At the r²SCAN level, ScPdAl3 (Pnma) shows an optical absorption per unit volume of a small spherical particle in water between 400 and 700 nm of 15 μm²/μm³ and an optical absorption per unit volume of a small spherical particle in water between 700 and 1350 nm of 5.7 μm²/μm³.

According to HSE06, RbAg2VBr8 (P-1) has a calculated direct band gap of 0.68 eV.

According to r²SCAN, Sc3CoRu2 (P4/mmm) has a shear modulus G of 58.7 GPa, an E of 153 GPa, a Poisson's ratio of 0.30, a density of 6.82 g/cm³, a bulk modulus of 130 GPa and an elastic anisotropy (universal index) of 0.37.

At the r²SCAN+U level, K3Cr(PO4)2 (C2/m) shows an effective mass of holes in the a direction of 2.8 m0 and a hole effective mass along b of 6.3 m0.

According to r²SCAN, CaScIn6 (P4/mmm) has an atomic volume of 24.1 Å^3/atom.

According to HSE06, LiNb(PO4)2 (C2/m) has a calculated direct band gap of 4.48 eV and a calculated Eg^SOC of 4.39 eV.

According to r²SCAN, MnNiAs6 (C2/m) has a net magnetic moment μ of 0.00 μB/atom.

According to r²SCAN+rVV10, TlBeGaBr4 (P2_1/m) has a b-axis electron effective mass of 0.48 m0, an effective mass mn* for electrons 6° away from [10−1] of 0.50 m0 and an effective mass of electrons at an angle of 22° to the normal of the (100) plane of 0.81 m0.